Calculated properties

- (100)-oriented ferroelectric orthorhombic ZrO$_{2}$ surface, 5.3 Å thick film: PBE mean nearest-neighbor separation 2.019 Å, z$_{max}$ − z$_{min}$ of the slab's atomic positions 4.549 Å, minimum nearest-neighbour distance 2.014 Å
- CsKH$_{2}$F$_{4}$ (space group #97): PBE+D3 (remark: doubtful: the cell and its end members may not have kept one structure) ΔE$_{mix}$ vs. I4/mcm KHF$_{2}$ and I4/mcm CsHF$_{2}$ 26.26 meV per atom
- (100)-oriented La$_{3}$Pb$_{7}$ surface (space group #65), 9.5 Å thick film: PBEsol work function 3.5 eV
- Sc$_{2}$InGaO$_{6}$ (space group #146), neutral vacant Sc site (site 1 of 2), 40-atom supercell, referenced to the pure elements: PBEsol E$_{f}$ 13.5 eV